We ran r2SCAN+D3(BJ) on the (10-10) surface plane of rhombohedral CaPd4Ga2Al intermetallic (space group R-3m, rhombohedral) (6.2 Å film) and found that its vacuum work function is 3.9 eV. We ran DFT-PBEsol on the point defect Co_Mn in monoclinic strontium manganese fluoride SrMnF5 (space group C2/c, monoclinic) (1 in 4) (remark: not the ground state; doubtful: the moment doesn't fit the electron count, so bands are partly filled on this k-mesh) and found that its net spin magnetic moment per cell is 15.04 μB and its largest local magnetic moment (spin contribution) is 3.205 μB.